DFT results

crystal; space group; system; functional; result
Rh3Si; I4/mcm; Al substituting for Si, 1 in 8; DFT (r2SCAN); "cell parameter a 5.175 Å; lattice constant c 7.995 Å; average distance from the dopant site to its 8 nearest neighbors 2.549 Å; ΔV_atom/V_atom 0.383 %"
MgYCu; Pbcm; Au on the Mg site (AuMg), 1 in 8; DFT (r2SCAN); "cell parameter a 5.434 Å; cell length b 8.186 Å; lattice constant c 5.631 Å; average distance from the dopant site to its 6 nearest neighbors 2.819 Å; ΔV_atom/V_atom -1.701 %"
L12 PdCu₃; Pm3̄m; vanadium on the Pd site, 1 in 8; DFT (r2SCAN); "cell parameter a 3.674 Å; average distance from the dopant site to its 12 nearest neighbors 2.592 Å; ΔV_atom/V_atom 0.204 %"
B20 cobalt monosilicide; -; Al on the Co site (AlCo), 12.5% Al; DFT (r2SCAN); "cell parameter a 4.447 Å; average distance from the dopant site to its 13 nearest neighbors 2.557 Å; ΔV_atom/V_atom 4.431 %"